Crystal  Case  Method  Remark  Result
reaction NH3* → NH2* + H* on Ru(0001) precovered with 2.0 tmm per nm²  1.02 nm² cell, tmm: trimethylenemethane  harmonic transition-state theory on optB88-vdW//rev-vdW-DF2  the same calculation in rev-vdW-DF2 missed its lab check on clean surfaces' barriers  log10 of the forward rate constant in s⁻¹ (200 °C) 2.0; log10 of the forward rate constant in s⁻¹ (300 °C) 3.8; log10 of the forward rate constant in s⁻¹ (400 °C) 5.1; log10 of the backward rate constant in s⁻¹ (300 °C, per site at unit coverages) 0.6
BHBr2* dissociation to BBr2* + H* at the (110) surface of molybdenum  -  harmonic transition-state theory on RPBE//rev-vdW-DF2  only an estimate, as no saddle converged; a reactant or product has no intact minimum; further bonds break past the saddle  log10 of the forward rate constant in s⁻¹ (200 °C) 8.7; log10 of the forward rate constant in s⁻¹ (300 °C) 9.6; log10 of the forward rate constant in s⁻¹ (400 °C) 10.2; log10 of the reaction probability per collision from the gas (300 °C) 0.0
surface step C2H4* + O* → CH2CH* + OH* on the (211) face of rhodium  -  harmonic transition-state theory on optB88-vdW//rev-vdW-DF2  the same calculation in rev-vdW-DF2 missed its lab check on barriers  log10 of the forward rate constant in s⁻¹ (200 °C, per site at unit coverages) 0.2; log10 of the forward rate constant in s⁻¹ (300 °C, per site at unit coverages) 2.3; log10 of the forward rate constant in s⁻¹ (400 °C, per site at unit coverages) 3.8; log10 of the backward rate constant in s⁻¹ (300 °C, per site at unit coverages) 1.3
dissociation of adsorbed Ir(CH3C(O)CC(CH3)O)(CO)2 into adsorbed Ir(CO)2 and adsorbed CH3C(O)CC(CH3)O on Ir(111)  -  harmonic transition-state theory on rev-vdW-DF2  this method missed its lab check on barriers  log10 of the forward rate constant in s⁻¹ (200 °C) 8.7; log10 of the forward rate constant in s⁻¹ (300 °C) 9.6; log10 of the forward rate constant in s⁻¹ (400 °C) 10.2; log10 of the backward rate constant in s⁻¹ (300 °C, per site at unit coverages) 9.6